DFT results

* Na3AgO2 (Ibam): r2SCAN rms displacement along one axis at 0 K (Na) 0.063 Å, rms displacement along one axis at 0 K (Ag) 0.040 Å, rms displacement along one axis at 0 K (O) 0.062 Å
* CrAsO4 (Imma): r2SCAN+U rms displacement along one axis at 0 K (Cr) 0.037 Å, rms displacement along one axis at 0 K (As) 0.034 Å, rms displacement along one axis at 0 K (O) 0.056 Å
* Cd4Al6O12S (I-43m): r2SCAN rms displacement along one axis at 0 K (Cd) 0.040 Å, rms displacement along one axis at 0 K (Al) 0.044 Å, rms displacement along one axis at 0 K (O) 0.058 Å, rms displacement along one axis at 0 K (S) 0.051 Å
* TiNiGe (Pnma): r2SCAN rms displacement along one axis at 0 K (Ti) 0.042 Å, rms displacement along one axis at 0 K (Ni) 0.040 Å, rms displacement along one axis at 0 K (Ge) 0.036 Å